Computed values

gaseous SO2I2 (name: diiododioxosulfur) was studied in ωB97M-V//ωB97X-D3(BJ), where its change in the cation's energy on relaxing from the neutral's geometry (the cation is in loosely held pieces) equals -2.04 eV and its change in the anion's energy on relaxing from the neutral's geometry equals -1.12 eV.
Within r²SCAN, Pca2₁ ZrO₂ with Y on 3.12% and Nb on 3.12% of the cation sites (fully relaxed, one Zr₃₀YNbO₆₄ SQS, uniform shift-across (SA) switching path through Pbcm, O passing through the cation planes) (remark: the same calculation in r2SCAN+rVV10 missed its lab check; real films switch at far lower fields) is found to have an intrinsic coercive field from the path's steepest slope (forward) of 14.6 MV/cm and an intrinsic coercive field from the path's steepest slope (backward) of 14.7 MV/cm.
the aqueous cleavage of the Ga-O bond of Ga(OH)2(H2O)-OIn(OH)2(H2O) (a cluster model of an oxide of In, Ga, Zn or Sn, such as IGZO or ITO) by H2O2 (keeping its O-O bond) (microsolvated by 3 extra waters, 1 mol/L etchant, metal binds the entering ligand first) was studied in ωB97M-V/SMD//B3LYP-D4 (remark: this method missed its lab check; the metal has fewer neighbors than in many solids, so may react far more easily than its film; the metal may hold too few waters; ωB97M-V's barriers on metals are below measured ones; forms with a further bridge, which can be much lower, were left out), where its gas-phase electronic part of the Gibbs energy barrier at 25 °C equals 50.1 kJ/mol, its continuum solvation part of the Gibbs energy barrier at 25 °C equals -13.6 kJ/mol, its zero-point part of the Gibbs energy barrier at 25 °C equals -2.2 kJ/mol, its thermal enthalpy part of the Gibbs energy barrier at 25 °C equals -3.6 kJ/mol and its entropic (-TΔS) part of the Gibbs energy barrier at 25 °C equals 7.8 kJ/mol.
Within scalar-relativistic ωB97M-V, an isolated pair of neutral S and Fe atoms (lowest electronic state found, relative to the separate atoms) (remark: not checked against measurements) is found to have an interaction energy (1.8 Å apart) of -2.584 eV.
Within r²SCAN+rVV10, a (110) SrTiO₃/SrZrO₃ perovskite SL (stacking: 1/1 cation planes, applied stress: none, space group: P21) (remark: not checked against measurements) is found to have an effective coordination number of Zr of 6, a largest displacement of Zr from its ideal site of 0.04 Å, a mean bond length of Ti of 1.932 Å, a shortest bond of Ti of 1.815 Å, an effective coordination number of Ti of 5.2 and a largest displacement of Ti from its ideal site of 0.20 Å.
the reaction of adsorbed cyclo[CCHCH₂CH(O)CHCH] with adsorbed O to adsorbed cyclo[CCHCHCH(O)CHCH] and OH on Ru(101̄5) was studied in harmonic transition-state theory on optB88-vdW//rev-vdW-DF2 (remark: the same calculation in rev-vdW-DF2 missed its lab check on barriers), where its log10 of the forward rate constant in s⁻¹ (200 °C, per site at unit coverages) equals -3.7, its log10 of the forward rate constant in s⁻¹ (300 °C, per site at unit coverages) equals -0.7, its log10 of the forward rate constant in s⁻¹ (400 °C, per site at unit coverages) equals 1.4 and its log10 of the backward rate constant in s⁻¹ (300 °C, per site at unit coverages) equals -2.8.
the electron-attachment-induced cleavage of vapor-phase CrS₃ into neutral CrS₂ and the atomic sulfur anion was studied in r²SCAN-D4//ωB97X-D3(BJ) (remark: not checked against measurements), where its thermochemical threshold energy at 0 K equals 1.37 eV.
Within HSE06, Sn interstitial migration in sinoite (Si₂N₂O) (path: the lowest for long-range travel along one line, charge 0) (remark: not checked against measurements) is found to have a migration barrier of 0.95 eV, a migration volume (positive if pressure raises the barrier) of 9.1 Å³, a slope of the migration barrier with tensile biaxial strain in the (001) plane of -119 meV/% and a slope of the migration barrier with tensile strain under uniaxial stress along [100] of 54 meV/%.
antipolar orthorhombic Pbca ZrO₂ (epitaxially strained to the (001) plane of the polar phase at -3% biaxial strain, in its own lowest-energy orientation) was studied in r²SCAN (remark: not checked against measurements), where its shortest edge of the pseudocubic cell equals 4.920 Å, its middle edge of the pseudocubic cell equals 5.127 Å and its longest edge of the pseudocubic cell equals 5.312 Å.
Within r²SCAN-D4/SMD//B3LYP-D4, H₃O⁺-mediated acid hydrolysis of SiH₃-Cl at the silicon–chlorine bond in aqueous media (associative pathway, 3 additional explicit waters, etchant concentration 1 mol/L) (remark: this method missed its lab check; the change with temperature is unreliable; probably too high, as the hydronium must stay beside the bond) is found to have a log10 of the Eyring rate per bond in s⁻¹ (80 °C, 1 mol/L of etchant) of 3.2 and a log10 of the Eyring rate per bond in s⁻¹ (160 °C, 1 mol/L of etchant) of 3.3.
Within r²SCAN, a Ga atom (bonded to 4 O at 1.82 to 1.88 Å) (the 3rd highest in coupling of 3 such) in amorphous InGaZnO4 of low density (4.75 g/cm³) (defect-free, quenched sample 2) (remark: such values missed their lab check; a learned potential made the glass) is found to have a quadrupole coupling C_Q of ⁷¹Ga of -8.9 MHz and a field-gradient asymmetry η of 0.03.
N₂H₄ adsorbed on the (111) face of iridium after preadsorption of 1.2 C5H4CH3 groups per nm² (1.61 nm² surface supercell) was studied in RPBE//rev-vdW-DF2 (remark: the same calculation in rev-vdW-DF2 missed its lab check on clean surfaces; the clean surface's cell may differ in width), where its change in adsorption energy from the clean surface (positive if weaker) equals 0.09 eV.